crystal & symmetry & case & theory & remark & result \\
\hline
SrAgBiSe$_{3}$ & P2$_{1}$/m & neutral selenium-site vacancy (next to 1 Ag, 2 Bi and 3 Sr), 24-atom cell, from the pure elements & HSE06 & doubtful: it includes the strain energy of another functional's geometry & defect formation energy 1.98 eV \\
TiGaAl & I4$_{1}$/amd & - & r2SCAN+D3(BJ) & - & density of states within about 0.4 eV of the Fermi level 0.403 states/eV per atom \\
orthorhombic LaYZn4Ga4 & Cmmm, no. 65 & - & PET-OMat-S (machine-learned potential) & - & energy of formation -0.46 eV/atom \\
orthorhombic CuRhCo12Pd2 & Imm2, no. 44 & - & r2SCAN & - & net moment 1.48 μB/atom \\
Tl$_{2}$TcCl$_{6}$ & Fm-3m & neutral technetium on the thallium site, 36-atom cell, from the pure elements & SCAN & doubtful: it includes the strain energy of another functional's geometry & defect formation energy 7.15 eV \\
Ta$_{2}$VRh & P4$_{2}$/mmc & - & SG4 & - & density of states within about 0.4 eV of the Fermi level 0.884 states/eV per atom \\
Cs$_{2}$KIrBr$_{6}$ & Fm-3m & - & r2SCAN & - & lattice constant a 11.22 Å \\
SnSi$_{2}$ & Pm & neutral silicon-site vacancy (site 3 of 8), 24-atom cell & r2SCAN & - & mean outward shift of the defect site's first shell of neighbours -0.131 Å; largest shift of a host atom 0.420 Å \\
In$_{4}$Ga$_{2}$AlP$_{7}$ & R3m & magnesium at the indium position (site 3 of 4), 1 in 12 & PBEsol & doubtful: it relaxed to a cell whose proportions differ from the given one's by over 8% & substitution energy 0.16 eV \\
stannite Cu2HgSiTe4 & I-42m & - & r2SCANh & - & computed widest gap near the Fermi level 0.830 eV; computed gap between filled and empty levels 0.830 eV \\
Sc$_{6}$Si$_{2}$C & Fm-3m & (111)-oriented surface, 15.0 Å film & PBEsol & - & surface energy 1.34 J/m2 \\
NbW$_{2}$SSe$_{5}$ & Cm & - & PET-OMAD-S (machine-learned potential) & doubtful: it includes the strain energy of another functional's geometry & energy of formation -0.75 eV/atom \\
beta-CaB$_{2}$H$_{8}$ & P4$_{2}$/m & germanium at the boron position, 1 in 8 & PBEsol & - & net spin moment of the cell 1 μB; largest spin moment on one atom 0.070 μB \\
La$_{3}$Pd & Cmcm & - & PBEsol & - & bulk modulus 36 GPa \\
HfTiSSe$_{3}$ & C2/m & free-standing 2D crystal, 1 layer & HSE06+D3 & - & computed smallest direct gap 0.727 eV \\
FeCo$_{3}$Pd$_{3}$ & Imm2 & (100)-oriented surface, 6.6 Å film & PBEsol & - & work function 4.51 eV \\
YAg$_{2}$In & Fm-3m & - & LDA & doubtful: it includes the strain energy of another functional's geometry & energy of formation -0.45 eV/atom \\
Zr4MoIn3 & P4/mmm & - & LDA & - & density of states within about 0.4 eV of the Fermi level 0.663 states/eV per atom \\
Mg$_{2}$Sc$_{2}$Pt$_{3}$ & R-3m & (10-11)-oriented surface, 11.6 Å film & HSE06 & - & density of states within about 0.2 eV of the Fermi level 0.408 states/eV per atom \\
RuNiCu$_{2}$ & R3m & - & PBEsol & without LO-TO splitting & top optical phonon 284 cm-1 \\
K2NaTlI4 & P2/m & neutral K vacancy (site 2 of 2), 32-atom cell, from the pure elements & optB88-vdW & doubtful: it includes the strain energy of another functional's geometry & defect formation energy 4.39 eV \\
Ta$_{4}$WSe$_{10}$ & - & free-standing 2D crystal & r2SCAN+SOC & - & density of states within about 0.4 eV of the Fermi level 0.410 states/eV per atom \\
Zr$_{2}$RuZn & P4/mmm & (110)-oriented surface, 6.9 Å film & r2SCAN & - & density of states within about 0.2 eV of the Fermi level 0.692 states/eV per atom \\
Pd$_{2}$Ge & I4/mmm & gallium at the germanium position, 1 in 8 & HISS & - & density of states within about 0.4 eV of the Fermi level 0.335 states/eV per atom \\
Sc$_{4}$BiSb$_{2}$ & I-42d & neutral bismuth-site vacancy, 28-atom cell & r2SCAN & - & density of states within about 0.4 eV of the Fermi level 1.062 states/eV per atom \\
Sc4Rh8Zn2CdGa & I4/mmm & - & PET-MAD-S 1.6 (machine-learned potential) & - & volume 15.1 Å³/atom \\
HfScNi$_{2}$Al$_{10}$ & I4/mmm & - & PBEsol & - & density of states within about 0.4 eV of the Fermi level 0.356 states/eV per atom \\
PtNiSb$_{4}$ & P2/m & - & WC & - & density of states within about 0.2 eV of the Fermi level 0.371 states/eV per atom \\
SrCa$_{2}$O$_{3}$ & P-3m1 & (10-10)-oriented surface, 6.0 Å film & sX-LDA & - & ionization energy 2.78 eV \\
Ru$_{3}$Rh & Imm2 & (100)-oriented surface, 6.7 Å film & r2SCAN & - & surface energy 3.37 J/m2 \\
Mg2STe & R3m & (11-20) surface, 8.5 Å film & HSE06 & - & computed smallest direct gap 3.253 eV \\
Sr$_{2}$PtZn$_{7}$ & C222 & gold at the zinc position (site 4 of 5), 1 in 21 & HISS & - & density of states within about 0.4 eV of the Fermi level 0.377 states/eV per atom \\